{"compound": "AsPd2Se", "space_group": "P21/c", "system": "neutral arsenic monovacancy (VAs), 32 atoms/cell", "method": "GGA-PBEsol", "average DOS within approximately ±0.4 eV of the Fermi level [states/eV per atom]": 0.467}
{"compound": "Ba2Ga3Sn", "space_group": "Pmm2", "system": "neutral Ba vacancy (next to 10 Ga and 2 Sn), 24-atom cell", "method": "HSE06 hybrid DFT", "average DOS within approximately ±0.4 eV of the Fermi level [states/eV per atom]": 0.325}
{"compound": "LaZrNi4Ga2 intermetallic", "space_group": "P-6m2", "system": "iron-for-nickel substitution (FeNi) (10-fold site), 25% Fe doping", "method": "WC", "average DOS within approximately ±0.4 eV of the Fermi level [states/eV per atom]": 0.940, "spin polarization near the Fermi level [%]": -26.00, "total spin moment ms of the cell [μB]": 2.227, "maximum atom-resolved spin moment [μB]": 2.327}
{"compound": "bismuth ruthenium oxide (BiRu3O6)", "space_group": "R3", "system": "neutral interstitial hydrogen atom (H_i), 30 atoms/cell", "method": "r2SCAN meta-GGA", "average DOS within approximately ±0.4 eV of the Fermi level [states/eV per atom]": 0.564}
{"compound": "Cu8In3Sn intermetallic", "space_group": "Cm", "system": "neutral indium monovacancy (VIn) (next to 12 Cu, 1 In and 3 Sn), 36 atoms/cell", "method": "PBEsol+D3(BJ)", "average DOS within approximately ±0.4 eV of the Fermi level [states/eV per atom]": 0.304}
{"compound": "CoB", "space_group": "Cmcm", "method": "SCAN", "average DOS within approximately ±0.4 eV of the Fermi level [states/eV per atom]": 0.393}
{"compound": "Ge2SiTi3Zr3", "space_group": "P31m", "system": "bismuth-for-germanium substitution (BiGe), 1 of 12 replaced", "method": "r2SCAN meta-GGA", "average DOS within approximately ±0.4 eV of the Fermi level [states/eV per atom]": 0.623}
{"compound": "Ga5N4As", "space_group": "R3m", "system": "C substituting for N (site 2 of 4), 1 in 16", "method": "HSE03", "average DOS within approximately ±0.4 eV of the Fermi level [states/eV per atom]": 0.053}
{"compound": "PtAuAgZn intermetallic", "space_group": "P4mm", "system": "iron-for-platinum substitution (FePt), 1 of 8 replaced", "method": "GGA-PBEsol", "average DOS within approximately ±0.4 eV of the Fermi level [states/eV per atom]": 0.358, "spin polarization near the Fermi level [%]": -20.56, "total spin moment ms of the cell [μB]": 2.882, "maximum atom-resolved spin moment [μB]": 2.873}
{"compound": "ordered MgTe0.25Se0.25S2.5", "space_group": "P-1", "method": "HSE06 hybrid DFT", "average DOS within approximately ±0.4 eV of the Fermi level [states/eV per atom]": 0.147}
{"compound": "La5Pd2Al intermetallic", "space_group": "Fmmm", "system": "indium-for-aluminum substitution (InAl), 1 of 4 replaced", "method": "HSE12s", "average DOS within approximately ±0.4 eV of the Fermi level [states/eV per atom]": 0.961}
{"compound": "C2Hf2N3Ti3", "space_group": "C2", "system": "germanium-for-carbon substitution (GeC) (next to 2 Hf and 4 Ti), 1 of 10 replaced", "method": "HSE06 hybrid DFT", "average DOS within approximately ±0.4 eV of the Fermi level [states/eV per atom]": 0.282}
{"compound": "Pd3Ag2Sn intermetallic", "space_group": "P2/m", "system": "platinum-for-palladium substitution (PtPd) (next to 6 Ag, 4 Pd and 2 Sn), 1 of 12 replaced", "method": "GGA-PBEsol", "average DOS within approximately ±0.4 eV of the Fermi level [states/eV per atom]": 0.330}
{"compound": "hafnium vanadium selenide (Hf2VSe6)", "space_group": "R-3", "method": "r2SCAN+D3(BJ)", "remark": "doubtful", "average DOS within approximately ±0.4 eV of the Fermi level [states/eV per atom]": 0.451}
{"compound": "calcium copper aluminum germanide (Ca2Cu3AlGe4)", "space_group": "P-4m2", "system": "neutral copper-on-germanium antisite (CuGe) (site 1 of 3), 30 atoms/cell", "method": "HSE06 hybrid DFT", "average DOS within approximately ±0.4 eV of the Fermi level [states/eV per atom]": 0.218}
{"compound": "HfZr2Au intermetallic", "space_group": "P4/mmm", "method": "DFT-LDA", "average DOS within approximately ±0.4 eV of the Fermi level [states/eV per atom]": 0.846}
{"compound": "YNi2In", "space_group": "P63/mmc", "system": "neutral Y-on-In antisite, 32-atom cell", "method": "HISS", "average DOS within approximately ±0.4 eV of the Fermi level [states/eV per atom]": 0.476}
{"compound": "ordered Ba0.5Sr0.5Si2", "space_group": "P2/m", "method": "GGA-PBEsol", "average DOS within approximately ±0.4 eV of the Fermi level [states/eV per atom]": 0.286, "shear modulus (VRH average) [GPa]": 38.74, "Hill-averaged Young's modulus [GPa]": 94.94, "formation energy referenced to the P-3m1 phases of BaSi2 and SrSi2 [meV/atom]": 3.438, "Poisson's ratio (Voigt–Reuss–Hill average)": 0.225, "longitudinal wave velocity of the polycrystalline aggregate [km s⁻¹]": 5.268}
{"compound": "calcium indium germanide (CaInGe)", "space_group": "P63/mmc", "system": "tantalum-for-calcium substitution (TaCa) (next to 6 Ge), 25% Ta doping", "method": "r2SCAN meta-GGA", "average DOS within approximately ±0.4 eV of the Fermi level [states/eV per atom]": 0.481}
{"compound": "NbPt12Al3 intermetallic", "space_group": "P4/mmm", "method": "HISS", "average DOS within approximately ±0.4 eV of the Fermi level [states/eV per atom]": 0.342}
{"compound": "Sr2LaRh4Sb3", "space_group": "P-4m2", "system": "neutral Sb vacancy (4-fold site), 30-atom cell", "method": "optB88-vdW", "average DOS within approximately ±0.4 eV of the Fermi level [states/eV per atom]": 0.697}
{"compound": "ZrNiCuAl intermetallic", "space_group": "F-43m", "system": "lead-for-aluminum substitution (PbAl), 1 of 8 replaced", "method": "TM", "average DOS within approximately ±0.4 eV of the Fermi level [states/eV per atom]": 0.417}
{"compound": "SrCa2Zn2 intermetallic", "space_group": "C2/m", "system": "sodium-for-strontium substitution (NaSr), 1 of 5 replaced", "method": "GGA-PBEsol", "average DOS within approximately ±0.4 eV of the Fermi level [states/eV per atom]": 0.848}
{"compound": "strontium tantalum oxide (Sr3Ta4O12)", "space_group": "Im-3", "system": "zirconium-for-strontium substitution (ZrSr), 1 of 6 replaced", "method": "r2SCAN meta-GGA", "average DOS within approximately ±0.4 eV of the Fermi level [states/eV per atom]": 0.275}